DFT results

Calculations on the etch step (*O)3SiF + HCl(g) → (*O)2SiClF + *OH (HCl breaking the Si-O back bond; once the site has reacted with 1 HF) on bare α-quartz SiO2(0001), closed by siloxane bridges (1.44 nm² cell) with rev-vdW-DF2//r²SCAN+rVV10 (remark: not checked against measurements) yield a reactant adsorption energy (negative if bound) of -0.23 eV, a reaction energy ΔE_r (product relative to isolated reactants) of 0.73 eV and a net energy change from non-interacting reactants to product at the preferred site among those tested of 0.16 eV. With HSE06-D3(BJ)//r²SCAN+rVV10, we obtain for the ligand transfer F* + SiCl2(CH3)2 → Cl* + SiFCl(CH3)2, which hands Cl to a top Sc atom (originally bonded to 6 F) on ScF3 (100) facet at its site of sixfold coordination (1.62 nm² supercell) (remark: not checked against measurements) an adsorption energy before reaction (negative if bound) of -0.98 eV. Calculations on the etch step Cl2(g) → Cl (on a further Ge) + Cl (on a further Si), with the surface's Si-Ge parted (the first reaction of Cl2 near the Si-Ge dimer bond of (*Ge)2(*GeH)SiH) on Si0.5Ge0.5(100)-2×1 capped with one H per dimer atom (near the site: one Ge atom starts bonded to H at 1.54, Si at 2.40, Si at 2.41, Si at 2.44 Å, 1.22 nm² cell) with rev-vdW-DF2//r²SCAN+rVV10 (remark: not checked against measurements; one random arrangement of the alloy) yield an adsorption energy before reaction (negative if bound) of -0.26 eV and a ΔE from the separated reactants to the product of -3.03 eV. With r²SCAN+rVV10, we obtain for the reaction GaCH3(g) + H* → GaH(CH3)* (insertion in a surface bond) at a surface Si atom on H/Si(111) (1.15 nm² supercell) (remark: not checked against measurements) an adsorption energy before reaction (negative if bound) of -0.34 eV and a ΔE_rxn from the separated reactants to the product of -1.32 eV. With RPBE//r²SCAN+rVV10, we obtain for the ligand transfer F* + Si(CH3)3(NMe2) → NMe2* + SiF(CH3)3, which hands NMe2 to the added Zr atom (originally bonded to 6 F) on β-ZrF4(100) slab with one ZrF4 unit added (1.54 nm² supercell) (remark: not checked against measurements) an adsorption energy before reaction (negative if bound) of -0.16 eV, a ΔE (separated reactants → separated products) of 0.02 eV, a reaction energy from the separated reactants to the adsorbed products, before desorption of -0.08 eV, a desorption energy (E_des) of the gas-phase product of 0.10 eV and an energy of the separated products relative to the separated reactants, in the most stable surface configuration found of -0.14 eV. With HSE06-D3(BJ)//r²SCAN+rVV10, we obtain for the reaction O-ZnCl* + H2O → O-Zn(OH)* + HCl (co-reactant's ligand exchange; following O-H* + ZnCl2 → O-ZnCl* + HCl; the grafted Zn is bonded to one O and two OH of the surface) on hydroxylated (010) surface of β-Ga2O3 with terminal and bridging OH densities of 5.8 and 5.8 nm⁻², respectively (1.37 nm² supercell) (remark: not checked against measurements; the reference surface relaxed to a lower form) an adsorption energy before reaction (negative if bound) of -0.76 eV, an energy of the separated products relative to the separated reactants of 1.08 eV, a reaction energy at the most stable site found, from separated reactants to separated products of 0.89 eV, a reaction energy from separated reactants to adsorbed products, before desorption of 0.82 eV and an E_des of the gaseous product of 0.26 eV. Calculations on the reaction Ge-H* + ZnEt2 → Ge-Et* + ZnHEt (ligand's swap with surface hydrogen) on Ge(100)-2×1 with both atoms of every dimer capped by a single H (1.28 nm² supercell) with r²SCAN+rVV10 (remark: not checked against measurements) yield an adsorption energy before reaction (negative if bound) of -0.58 eV, an energy of the separated products relative to the separated reactants of -0.21 eV, a reaction energy at the most stable site found, from separated reactants to separated products of -0.27 eV, a reaction energy from separated reactants to adsorbed products, before desorption of -0.71 eV and an E_des of the gaseous product of 0.50 eV. With HSE06-D3(BJ)//r²SCAN+rVV10, we obtain for the ligand transfer F* + Hacac → acac* + HF, which hands acac to a top Ga atom (originally bonded to 5 F) on amorphous GaF3 (a-GaF3) (1.39 nm² supercell) (remark: not checked against measurements; one site of one small amorphous model) an adsorption energy before reaction (negative if bound) of -1.44 eV and an energy of the separated products relative to the separated reactants, in the most stable surface configuration found of -0.95 eV. Calculations on the reaction SiH2Cl2 → SiH2Cl* + Cl* (dissociative adsorption) on bare monoclinic ZrO2(-111) (1.33 nm² cell) with r²SCAN+rVV10 (remark: not checked against measurements) yield a reactant adsorption energy (negative if bound) of -1.50 eV, a ΔE_rxn (separated reactants → product) of -2.24 eV and a ΔE from isolated reactants to the product in its lowest-energy configuration found of -2.62 eV. With RPBE//r²SCAN+rVV10, we obtain for the reaction O-H* + WF6 → O-WF5* + HF (first ligand exchange) on β-Si3N4(0001) surface with 6.0 OH/nm² and 6.0 NH/nm² (cell area 1.50 nm²) (remark: not checked against measurements; includes a rearrangement of the surface; other bonds change too) a reactant adsorption energy (negative if bound) of 0.74 eV. With ωB97M-V//r²SCAN+rVV10, we obtain for the reaction N2H4(g) → N2H3* + H* (dissociative adsorption; N2H3 goes to the Al adatom and H to the N rest atom) at an adatom and the nearest rest atom (bare Al and bare N) on Al-adatom-stabilized clean AlN(000-1)-(2×2) surface (1.00 nm² supercell) (remark: not checked against measurements) an adsorption energy before reaction (negative if bound) of -2.25 eV and a ΔE_rxn from the separated reactants to the product of -3.24 eV. With rev-vdW-DF2//r²SCAN+rVV10, we obtain for the reaction O-H* + Cu(hfac)2 → O-Cu(hfac)* + Hhfac (first ligand exchange) on hydroxylated monoclinic HfO2(-111) surface with terminal and bridging OH densities of 2.3 and 2.3 nm⁻², respectively (1.31 nm² supercell) (remark: not checked against measurements; a bond of the adsorbed molecule has already changed) an adsorption energy before reaction (negative if bound) of -1.87 eV. With ωB97M-V//r²SCAN+rVV10, we obtain for the ligand transfer F* + Si(CH3)3(NMe2) → NMe2* + SiF(CH3)3, which hands NMe2 to a top Mg atom (originally bonded to 5 F) on MgF2(110) (1.58 nm² cell) (remark: not checked against measurements) an adsorption energy before reaction (negative if bound) of -1.36 eV, a ΔE (separated reactants → separated products) of 1.37 eV, a reaction energy from the separated reactants to the adsorbed products, before desorption of 0.42 eV and a desorption energy (E_des) of the gas-phase product of 0.95 eV. Calculations on the etch step PF3(g) → F (on 1 Ti) + PF2 (on 1 O and 1 Ti) (PF3 breaking its P-F bond) on clean tetragonal SrTiO3(001) with TiO2 as the outermost layer (1.21 nm² supercell) with ωB97M-V//r²SCAN+rVV10 (remark: not checked against measurements) yield an adsorption energy before reaction (negative if bound) of -0.65 eV and a ΔE from the separated reactants to the product of -2.25 eV. With r²SCAN+rVV10, we obtain for the reaction O-H* + InMe3 → O-InMe2* + CH4 (first ligand exchange) on hydroxylated hexagonal La2O3(0001), with 10.0 OH per nm² (1.20 nm² cell) (remark: not checked against measurements) an adsorption energy before reaction (negative if bound) of -1.61 eV and a reaction energy at the most stable site found, from separated reactants to separated products of -2.15 eV. Calculations on the ligand transfer F* + SiCl(CH3)3 → Cl* + SiF(CH3)3, which hands Cl to a top Al atom (originally bonded to 4 F and 2 O) on amorphous AlOF (a-AlOF) (1.39 nm² supercell) with r²SCAN+rVV10 (remark: not checked against measurements; one site of one small amorphous model; the starting site has a lower form) yield an adsorption energy before reaction (negative if bound) of -0.68 eV, a ΔE (separated reactants → separated products) of -0.06 eV, a reaction energy from the separated reactants to the adsorbed products, before desorption of -1.35 eV and a desorption energy (E_des) of the gas-phase product of 1.29 eV. With HSE06-D3(BJ)//r²SCAN+rVV10, we obtain for the reaction OH* + EtOH → OEt* + H2O (surface group's replacement) on hydroxylated anatase TiO2(001) surface with a terminal OH density of 4.7 nm⁻² (1.28 nm² supercell) (remark: not checked against measurements) an adsorption energy before reaction (negative if bound) of -0.84 eV, an energy of the separated products relative to the separated reactants of -0.26 eV, a reaction energy from separated reactants to adsorbed products, before desorption of -0.46 eV and an E_des of the gaseous product of 0.21 eV. With HSE06-D3(BJ)//r²SCAN+rVV10, we obtain for the etch step *AlCl2 + HCl(g) → *AlCl2-Cl + H (on 1 Cl) (HCl splitting its H-Cl bond; once the site has reacted with 2 HCl) on bare α-Al2O3(1-102) (1.22 nm² cell) (remark: not checked against measurements) a reactant adsorption energy (negative if bound) of -0.72 eV. Calculations on the reaction CCl4(g) → CCl3* + Cl* (dissociative adsorption; CCl3 goes to the Sb atom and Cl to the Al atom) at two bonded surface atoms (bare Al and bare Sb) on clean AlSb (110) facet (1.61 nm² supercell) with HSE06-D3(BJ)//r²SCAN+rVV10 (remark: not checked against measurements) yield an adsorption energy before reaction (negative if bound) of -0.59 eV and a ΔE_rxn from the separated reactants to the product of -2.76 eV. Calculations on the reaction Ru(dmbd)(CO)3 → C9H9O3Ru* + H* (dissociative adsorption; dmbd = 2,3-dimethylbutadiene) on pristine Pt(111) surface (1.07 nm² supercell) with RPBE//r²SCAN+rVV10 (remark: not checked against measurements; a bond of the adsorbed molecule has already changed; its electronic state is in doubt) yield an adsorption energy before reaction (negative if bound) of 0.08 eV. With rev-vdW-DF2//r²SCAN+rVV10, we obtain for the reaction Cu(acac)2 → Cu(acac)* + acac* (dissociative adsorption) on pristine Mo(110) surface (1.12 nm² supercell) (remark: not checked against measurements; a bond of the adsorbed molecule has already changed) an adsorption energy before reaction (negative if bound) of -5.40 eV. Calculations on the etch step CF4(g) → CF3 (on 1 Au) + F (on 3 Au) (CF4 breaking its C-F bond) on pristine Au(111) surface (1.16 nm² supercell) with rev-vdW-DF2//r²SCAN+rVV10 (remark: not checked against measurements) yield an adsorption energy before reaction (negative if bound) of -0.13 eV and a ΔE from the separated reactants to the product of 1.32 eV. With ωB97M-V//r²SCAN+rVV10, we obtain for the ligand transfer F* + BCl3 → Cl* + BFCl2, which hands Cl to a top Ba atom (originally bonded to 7 F) on BaF2(111) slab (1.48 nm² supercell) (remark: not checked against measurements) an adsorption energy before reaction (negative if bound) of -1.72 eV, a ΔE (separated reactants → separated products) of -0.94 eV, a reaction energy from the separated reactants to the adsorbed products, before desorption of -1.29 eV and a desorption energy (E_des) of the gas-phase product of 0.35 eV. Calculations on the etch step *GaCl + Cl2(g) → *GaCl-Cl + Cl (on 1 As), where Cl is shared with Ga (Cl2 splitting its Cl-Cl bond; once the site has reacted with 1 Cl2) on clean GaAs(110) surface (cell area 1.35 nm²) with RPBE//r²SCAN+rVV10 (remark: not checked against measurements) yield a reactant adsorption energy (negative if bound) of -0.03 eV and a reaction energy ΔE_r (product relative to isolated reactants) of -1.44 eV. Calculations on the ligand transfer F* + Zn(CH3)2 → CH3* + ZnF(CH3), which hands CH3 to a top Zn atom (originally bonded to 5 F) on ZnF2(110) slab (1.65 nm² supercell) with HSE06-D3(BJ)//r²SCAN+rVV10 (remark: not checked against measurements) yield an adsorption energy before reaction (negative if bound) of -0.73 eV, a ΔE (separated reactants → separated products) of 1.13 eV, a reaction energy from the separated reactants to the adsorbed products, before desorption of -0.61 eV, a desorption energy (E_des) of the gas-phase product of 1.74 eV and an energy of the separated products relative to the separated reactants, in the most stable surface configuration found of 0.85 eV. Calculations on the ligand transfer F* + Al(C2H5)3 → C2H5* + AlF(C2H5)2, which hands C2H5 to a top In atom (originally bonded to 3 O and 3 F) on fluorinated bixbyite In2O3(111) with 3.4 F/nm² (1.78 nm² supercell) with r²SCAN+rVV10 (remark: not checked against measurements; the reagent may bind far more strongly at the surface's O) yield an adsorption energy before reaction (negative if bound) of -1.95 eV. Calculations on the etch step CF4(g) → CF3 (on 2 Ti) + F (on 1 Ti) (CF4 breaking its C-F bond) on clean TiN(100) (1.16 nm² supercell) with r²SCAN+rVV10 (remark: not checked against measurements) yield an adsorption energy before reaction (negative if bound) of -0.32 eV and a ΔE from the separated reactants to the product of -2.58 eV. Calculations on the reaction O-H* + SiH3(NiPr2) → O-SiH3* + HNiPr2 (first ligand exchange) on 4H-SiC(0001), with one OH on each top Si atom (0.98 nm² cell) with rev-vdW-DF2//r²SCAN+rVV10 (remark: not checked against measurements; on the hexagonally stacked one of this polytype's two terraces) yield an adsorption energy before reaction (negative if bound) of -0.44 eV and an energy of the separated products relative to the separated reactants of -0.52 eV. With RPBE//r²SCAN+rVV10, we obtain for the reaction H2O → OH* + H* (dissociative adsorption) on pristine Cu(110) surface (1.08 nm² supercell) (remark: not checked against measurements) an adsorption energy before reaction (negative if bound) of -0.11 eV, a ΔE_rxn from the separated reactants to the product of 0.01 eV and a product energy referenced to the separated reactants, at the energetically preferred site found of -0.06 eV. Calculations on the reaction AlMe3 → AlMe2* + Me* (dissociative adsorption) on bare monoclinic WO3(001) (1.08 nm² cell) with r²SCAN+rVV10 (remark: not checked against measurements; charge probably enters the slab's conduction band, so it's sensitive to the k-mesh and method) yield an adsorption energy before reaction (negative if bound) of -1.27 eV and a product energy referenced to the separated reactants, at the energetically preferred site found of -2.11 eV. Calculations on the etch step *Y + *OH + HBr(g) → *Y-Br + H2O(g) (HBr turning OH into H2O; once the site has reacted with 1 HBr) on bare bixbyite Y2O3(111) slab (cell area 1.94 nm²) with RPBE//r²SCAN+rVV10 (remark: not checked against measurements) yield a reactant adsorption energy (negative if bound) of -0.01 eV, a ΔE_rxn with reactants and products at infinite separation of -0.20 eV, a reaction energy from separated reactants to adsorbed products of -0.36 eV and a desorption energy of the gas-phase product of 0.15 eV. Calculations on the reaction B2H6(g) → BH3* + BH3(g) (dissociative adsorption) at the two atoms of one dimer (bare Si and bare Si) on Si0.25Ge0.75(001) 2×1 surface with spectator H adatoms away from the reaction site, its in-plane lattice fixed to that of Si (−3.0% strain) (2.36 nm² supercell) with rev-vdW-DF2//r²SCAN+rVV10 (remark: not checked against measurements; one random arrangement of the alloy) yield an adsorption energy before reaction (negative if bound) of -0.27 eV and an energy of the separated products relative to the separated reactants of 0.12 eV.